Simulation summary

the gas-phase reaction SiH2(NEt2)2 + NH3 → SiH2(NH2)(NEt2) + HNEt2 was studied in transition-state theory on r²SCAN-D4//PBE0-D3(BJ) (remark: not checked against measurements; the barrier from the reactants' complex may be much higher), where its log10 of the rate per molecule in s⁻¹ under 100 Pa of the co-reactant (200 °C) equals -9.9, its log10 of the rate per molecule in s⁻¹ under 100 Pa of the co-reactant (300 °C) equals -7.9 and its log10 of the rate per molecule in s⁻¹ under 100 Pa of the co-reactant (400 °C) equals -6.4. N on O's site in amorphous Ga-Zn oxide (Ga:Zn = 5:1) (at an O site originally bonded to Ga at 1.86 Å, Ga at 1.89 Å, Ga at 1.98 Å) was studied in r2SCAN (remark: a learned potential made the glass; not checked against measurements, and a related check on crystals missed; one site in one model; may include the glass's own relaxation), where its transition level above valence band (+1/-1) equals 0.62 eV. Within RPBE//rev-vdW-DF2, the reaction Mo(OH)F4* → MoF4* + OH* on Mo(110) is found to have an activation barrier from the adsorbed reactant of 0.09 eV. an isolated neutral C–As atom pair (lowest electronic state found, the interaction energy over the bare nuclei's repulsion) was studied in scalar-relativistic r²SCAN (remark: not checked against measurements), where its screening function (0.9 Å apart) equals 0.0166, its screening function (1 Å apart) equals 0.0107, its screening function (1.1 Å apart) equals 0.00614, its screening function (1.2 Å apart) equals 0.00283, its screening function (1.3 Å apart) equals 0.000516 and its screening function (1.4 Å apart) equals -0.00102. The hydrogen interstitial paired with a missing carbon atom in 4H-SiC (4H polytype, charge 0, spin 1/2, on the quasi-cubic site of C, about Cs symmetry) was studied in PBEsol on HSE06 geometries, where its net spin on all the C atoms equals 0.29 electrons, its net spin on all the H atoms equals 0.14 electrons and its net spin on all the Si atoms equals 0.57 electrons. atomic Ni adsorbed on Ni-terminated δ-Ni2Si(100) (axes b < a < c) was studied in r²SCAN+rVV10//rev-vdW-DF2 (remark: the same calculation in rev-vdW-DF2 missed its lab check), where its formation energy (against Ni(s)) equals 0.20 eV. A Ga atom (bonded to 4 O; 3.80 Å from the defect) at an O vacancy holding one H (charge -1; as H on metal; the missing O was bonded to 4 Ga; nearest metals Ga at 1.9 Å, Ga at 2.1 Å, Ga at 2.2 Å, Ga at 2.3 Å and Ga at 3.2 Å) in amorphous Ga2O3 was studied in HSE06 on r²SCAN geometries (remark: such values missed their lab check; a learned potential made the glass; metals trap two of the electrons, and in HSE06 such forms are almost never as stable as charge +1), where its quadrupole coupling C_Q of ⁷¹Ga equals -18.7 MHz. gaseous B2H6⁺ (doublet, cation of: diborane) was studied in ωB97X-D3(BJ), where its least positive Hirshfeld charge on one B atom equals 0.20 e, its most positive Hirshfeld charge on one B atom equals 0.21 e, its least positive Hirshfeld charge on one H atom equals 0.05 e, its most positive Hirshfeld charge on one H atom equals 0.14 e, its lowest Hirshfeld spin population on one B atom equals 0.12 and its highest Hirshfeld spin population on one B atom equals 0.25. A loss peak (mostly the scissor of NH2 bonded to Si) in the infrared difference spectrum (after less before, reacting groups only, field normal to the surface, 20 cm-1 line width) of the step N-H* + MoF6 → N-MoF5* + HF on β-Si3N4(0001) (NH2: 6.0 nm⁻², NH: 6.0 nm⁻²) (1.5 nm² cell) was studied in r²SCAN+rVV10 (remark: such values missed their lab check in r2SCAN+rVV10; the product may have lower forms), where its harmonic wavenumber equals 1537 cm-1. The etch step (*Si)CF3 → *SiF + CF2(g) (CF2 leaving; once the site has reacted with 2 F2; C in place of the reacting Si atom) on Si(100)-(2×1), with one F on each dimer atom (1.18 nm² cell) was studied in rev-vdW-DF2//r²SCAN+rVV10 (remark: r2SCAN+rVV10 missed its lab check on desorption; may include the relief of strain in an etched pit; other bonds change too), where its reaction energy (to the separated products) equals 1.24 eV and its desorption energy of the gaseous product equals 0.33 eV. The etch step *Zn + *OH + HF(g) → *Zn-F + H2O(g) (HF turning OH into H2O, with its F going to Zn; once the site has reacted with 1 HF) on bare amorphous InGaZnO4 (1.16 nm² cell) was studied in r²SCAN+rVV10 (remark: not checked against measurements; one patch of a glass that a learned potential made), where its adsorption energy before reaction (negative if bound) equals -0.27 eV and its reaction energy (from the separated reactants to the separated products, at the best site found) equals 0.26 eV. Ni grown pseudomorphically on the clean TiC(100) surface (2 monolayers) was studied in r²SCAN+rVV10, where its work function equals 4.68 eV, its shortest distance from the first layer to substrate C equals 1.89 Å, its Bader charge per atom of the first layer equals -0.04 e, its magnitude of the top layer's Hirshfeld spin moment per atom equals 1.12 μB and its top layer's d-band centre relative to the Fermi level equals -1.91 eV. polar orthorhombic (Pca21) ZrO2 with B on 6.25% of the cation sites and compensating vacancies on 1.56% of the O sites (stress-free, one quasi-random Zr30B2O63 cell, single domain, axis 1 the long one and 3 along the polarization as counted from fluorite) was studied in PBEsol (remark: not checked against measurements), where its piezoelectric constant e33 equals -0.61 C/m², its piezoelectric constant e31 equals -0.94 C/m², its piezoelectric constant e32 equals -1.29 C/m², its piezoelectric constant e15 equals -0.16 C/m² and its piezoelectric constant e24 equals 0.67 C/m². The iridium interstitial in baddeleyite-type HfO2 (net spin 2 μB at charge +5 and 1 μB at charge +4) was studied in r2SCAN (remark: an unsure charge correction; one charge would lose its carrier to a band; such energies were too low in their lab check), where its vertical emission energy if radiative (electron capture at charge +5) equals 4.22 eV. Within r2SCAN, interstitial H in amorphous In-Ga-Zn oxide (In:Ga:Zn = 1:3:2) (charge -1, as a hydroxyl whose O is bonded to Ga at 1.92 Å, Ga at 1.95 Å, with the next O 2.3 Å from H) (remark: a learned potential made the glass; this method's wavenumbers just missed their lab check) is found to have a harmonic O-H stretch wavenumber of 3584 cm-1, a O-H bond length of 0.975 Å and a Bader charge of H of 0.61 e. Within HSE06 on r²SCAN geometries, an O atom (neighbours In at 2.10 Å (which has 5 O), In at 2.12 Å (5 O), In at 2.20 Å (5 O); 5.63 Å from the defect) at an O vacancy holding one H (charge 0; as H on metal; the missing O was bonded to 2 In, 1 Ga and 1 Zn; nearest metals Zn at 2.0 Å, In at 2.3 Å, In at 2.3 Å, Ga at 2.3 Å and Ga at 3.3 Å) in amorphous In-Ga-Zn oxide (In:Ga:Zn = 4:1:1) (remark: not checked against measurements; a learned potential made the glass; it may ionize in a larger cell; this form is never the stable one in HSE06) is found to have an isotropic ¹⁷O hyperfine coupling of -67.6 MHz, a principal ¹⁷O hyperfine value (smallest in size) of -58.6 MHz, a principal ¹⁷O hyperfine value (middle in size) of -59.0 MHz and a principal ¹⁷O hyperfine value (largest in size) of -85.2 MHz. Aluminum at the silicon position in hexagonal NbSi2 (P6_222, #180) was studied in RPBE + defect scattering theory (remark: not checked against measurements), where its residual resistivity in the dilute limit (averaged over directions) equals 5.92 μΩ cm per at.%. One CO molecule in organosilicate glass (SiCOH) with one methyl group to three Si (modelled as Si30C10O55H30) (at one cell's bottleneck, centred 1.69 Å from the nearest atom of the undisturbed glass, closest contact O to H 2.41 Å) was studied in r²SCAN+rVV10 (remark: the glass is a bond-switching model), where its length of the hop over the barrier equals 7.2 Å, its largest net move of an atom of the glass in the hop over the barrier equals 1.9 Å, its barrier of that single hop from its shallower side (at coarser settings) equals 0.55 eV and its barrier of that single hop from its deeper side (at coarser settings) equals 0.64 eV. Within r²SCAN + Boltzmann transport with a constant mean free path, orthorhombic YPdGa (Pnma, #62) (r2SCAN structure, axes b < a < c) (remark: not checked against measurements) is found to have a transverse orbital magnetoresistance Δρ/ρ (averaged over three axes, with field times mean free path at 100 T nm) of 2.3 %, a transverse orbital magnetoresistance Δρ/ρ (averaged over three axes, with field times mean free path at 1000 T nm) of 52 %, a longitudinal orbital magnetoresistance Δρ/ρ (averaged over three axes, with field times mean free path at 100 T nm) of 1.3 % and a longitudinal orbital magnetoresistance Δρ/ρ (averaged over three axes, with field times mean free path at 1000 T nm) of 22 %. wurtzite AlN alloyed with In at 16.7% of cation sites, where In-containing and In-free basal cation planes alternate (stress-free, Al40In8N48 cell) was studied in HSE06, where its static permittivity perpendicular to c (at fixed strain) equals 8.35 and its static permittivity along c (at fixed strain) equals 9.52. monoclinic (P21/c) Hf0.5Zr0.5O2 with Cd on 9.38% of the cation sites and compensating vacancies on 4.69% of the O sites (stress-free, one quasi-random Zr15Hf14Cd3O61 cell) was studied in LDA (remark: not checked against measurements), where its mean optical permittivity equals 5.05. Intact adsorbed ZrBr4 on silanol-terminated SiO2 (α-cristobalite, (101) face) with 4.9 single ≡Si–OH sites per nm² (coverage 0.61 per nm²) was studied in r²SCAN on r²SCAN+rVV10 geometries, where its shift of the vacuum level by the adsorbate (relative to the adsorbate-free surface) equals 0.32 eV. Within LAK on r²SCAN geometries, an In atom (bonded to 5 O; 3.14 Å from the defect) at an O vacancy holding one H (charge +1; as H on metal; the missing O was bonded to 2 In and 1 Ga; nearest metals In at 1.9 Å, In at 2.1 Å, Ga at 2.6 Å, Ga at 3.1 Å and Ga at 3.3 Å) in a-In-Ga-O (cation ratio In:Ga = 2:1) (remark: such values missed their lab check, which had only other elements; a learned potential made the glass) is found to have a quadrupole coupling C_Q of ¹¹⁵In of 309 MHz. A missing silicon atom in cubic Ni3Si (Pm-3m, #221) was studied in PBEsol (remark: the same calculation in r2SCAN missed its lab check on diffusion in compounds; uses lower magnetic states in which it wasn't relaxed), where its migration barrier equals 2.36 eV and its activation energy of diffusion, formation plus migration (stoichiometric crystal at 300 °C) equals 4.65 eV.